DFT results

titanium disilicide on top of In2AsP(001) was studied in r2SCAN, where its interface energy E_int equals 1.16 J/m^2.

Ru2Si on top of F-terminated diamond(100) was studied in r2SCAN, where its interface energy E_int equals -2.00 J/m^2.